Within r2SCAN+rVV10 with HSE06 band edges, As at an interstitial site in aluminum antimonide (AlSb) (F-43m) (remark: a lower state may be missing; spin-orbit coupling matters here, and is left out; a charge may not be stable) is found to have an E(+1/0) - E_VBM of 0.66 eV, an E_CBM - E(+1/0) of 1.09 eV, an E(0/-1) - E_VBM of 0.78 eV and an E_CBM - E(0/-1) of 0.98 eV. chromium atom replacing molybdenum next to a missing selenium atom in a free-standing 2H-MoSe₂ monolayer was studied in r2SCAN+rVV10+SOC (remark: such values missed their lab check), where its E(-1/-2) - E_VBM equals 2.02 eV, its E_CBM - E(-1/-2) equals -0.56 eV and its ε(-1/-2) vs. vacuum equals -3.46 eV. free-standing WSi₂N₄ monolayer with N at the W site was studied in r2SCAN+rVV10 (remark: such values missed their lab check), where its E(+1/0) - E_VBM equals 0.05 eV, its E_CBM - E(+1/0) equals 2.19 eV, its ε(+1/0) vs. vacuum equals -5.17 eV, its E(0/-1) - E_VBM equals 1.07 eV, its E_CBM - E(0/-1) equals 1.17 eV and its ε(0/-1) vs. vacuum equals -4.15 eV. Cu_i in amorphous Zr₂Al₂O₇ (energetically preferred site of each cell, arithmetic mean over cells) was studied in r2SCAN+rVV10 on r2SCAN geometries (remark: not checked against measurements; a learned potential made the glass), where its E(+2/+1) - E_VBM equals 1.75 eV.